Calculated properties

cubic CsSnBr3 (space group Pm-3m), +2.4% biaxial strain in the (111) plane | PET-MAD-S 1.6 (machine-learned potential) | average volume per atom 40 A^3/atom
Al1 Ga2 In1 O6 (space group Cm), +2.25% shear strain between [001] and [010] | GGA-PBE | theoretical minimum direct energy gap 2.212 eV